Simulation summary

| Formula | Space group | System | Functional | Remark | Result |
|---|---|---|---|---|---|
| TiCo5 | F-43m | - | DFT (r2SCAN) | doubtful | electronic density of states near the Fermi level (within about 0.2 eV) 0.998 states/eV per atom; spin polarization near the Fermi level -57.01 %; polycrystalline shear modulus in the Voigt-Reuss-Hill approximation 79.40 GPa; VRH-averaged elastic modulus E 207.3 GPa; elastic tensor component C11 258.4 GPa; elastic tensor component C12 137.2 GPa |
| PtNb2S4Se2 | C2/m, no. 12 | biaxially strained by -2.4% in the (010) plane | HSE06+D3(BJ) | - | electronic density of states near the Fermi level (within about 0.2 eV) 0.126 states/eV per atom |
| epsilon-W2C | - | - | AM05 | - | electronic density of states near the Fermi level (within about 0.2 eV) 0.564 states/eV per atom |
| intermetallic Co3CuSn4 | P3m1, no. 156 | - | HISS | - | electronic density of states near the Fermi level (within about 0.2 eV) 0.354 states/eV per atom; spin polarization near the Fermi level -10.82 %; highest spin magnetic moment among all atomic sites 2.423 μB |
| La4SbP2Se | P2/m | on the lattice of La4AsP2Se | DFT (PBEsol) | - | electronic density of states near the Fermi level (within about 0.2 eV) 0.305 states/eV per atom |
| intermetallic Ni2CuSn | F-43m, no. 216 | - | DFT (LDA) | - | electronic density of states near the Fermi level (within about 0.2 eV) 0.550 states/eV per atom; ⟨v_F⟩ 6.224 10⁵ m/s |
| Cr3BP | Cmcm | on the lattice of Cr3CP | DFT (PBEsol) | - | electronic density of states near the Fermi level (within about 0.2 eV) 1.060 states/eV per atom |
| intermetallic Pt4NiHg | P4/mmm, no. 123 | fixed Pt4NiZn cell | AM05+SOC | - | electronic density of states near the Fermi level (within about 0.2 eV) 1.054 states/eV per atom; highest spin magnetic moment among all atomic sites 0.363 μB; maximum absolute local orbital moment 0.029 μB |
| titanium selenide TiSe2 | R-3m, no. 166 | biaxially strained by +0.8% in the (0001) plane | r²SCAN+D3(BJ) | doubtful: the average over energy may be far from the value at the Fermi level itself, and can even change the other way | electronic density of states near the Fermi level (within about 0.2 eV) 0.197 states/eV per atom |
| magnesium cobalt bismuth oxide MgCo2BiO6 | R3, no. 146 | P = 8 GPa | DFT (r2SCAN) | - | electronic density of states near the Fermi level (within about 0.2 eV) 0.363 states/eV per atom |
| calcium magnesium gold silicide CaMgAuSi2 | I-4m2, no. 119 | fixed SrMgAuSi2 cell | r²SCAN-L | - | electronic density of states near the Fermi level (within about 0.2 eV) 0.222 states/eV per atom |
| Co2GaGe | Fm-3m | +2.25% uniaxial strain along [111], other dimensions held | DFT (PBEsol) | - | electronic density of states near the Fermi level (within about 0.2 eV) 0.409 states/eV per atom; ⟨v_F⟩ 4.542 10⁵ m/s; spin polarization near the Fermi level 28.25 %; highest spin magnetic moment among all atomic sites 0.626 μB; magnetocrystalline anisotropy energy (positive for an easy axis) -0.005 meV per atom; MCA energy density (+ easy axis, − easy plane) -0.071 MJ/m³ |
| manganese cobalt gallium silicide Mn4Co2GaSi | P-4m2, no. 115 | - | DFT (PBEsol) | doubtful | electronic density of states near the Fermi level (within about 0.2 eV) 0.524 states/eV per atom; spin polarization near the Fermi level 93.84 %; highest spin magnetic moment among all atomic sites 2.616 μB |
| NiCu5Sn2 | Pmm2 | on the lattice of AgCu5Sn2 | mBEEF | - | electronic density of states near the Fermi level (within about 0.2 eV) 0.380 states/eV per atom |
| Sr5Ca | P4/mmm | - | WC | - | electronic density of states near the Fermi level (within about 0.2 eV) 1.206 states/eV per atom; polycrystalline shear modulus in the Voigt-Reuss-Hill approximation 7.94 GPa |
| RbAg3I6 | Cmmm | at 6 GPa | MS-PBEl | - | electronic density of states near the Fermi level (within about 0.2 eV) 0.440 states/eV per atom |